Simulation summary

| compound | space group | method | formation energy with respect to competing phases [meV per atom] |
|---|---|---|---|
| Ba8Sr8Ca7GdMo8O47N | P1 | r²SCAN | 16 |
| Fe2Pd5Pt2 | C2/m | r²SCAN | 45 |